First-principles data

According to HSE06, Rb2NaInI2Cl2 [P2/m] (remark: doubtful: the cell and its end members may not have kept one structure) has a mixing energy relative to Rb2NaInI4 and Rb2NaInCl4 in the P2/m structure of 34.56 meV per atom.